How well do first-principles methods describe Pt2In3 (P-3m1)?

Lattice constant a: calculated: GGA-PBE 4.616 Å; r²SCAN 4.567 Å; GGA-PBEsol 4.541 Å | expt.: 4.53 Å (D5_13)
Lattice constant c: calculated: GGA-PBEsol 5.546 Å; r²SCAN 5.581 Å; GGA-PBE 5.633 Å | expt.: 5.51 Å (D5_13)